Formula  Symmetry  Functional  Volume [Å³/atom]
SmGa  Cmcm  DFT (r2SCAN)  25
SrBiSbO6  P312  DFT (r2SCAN)  15
MgNiO2  P4/mmm  r²SCAN+U+rVV10  9
potassium iron sulfide (K8Fe3S8)  C2, #5  DFT (r2SCAN)  28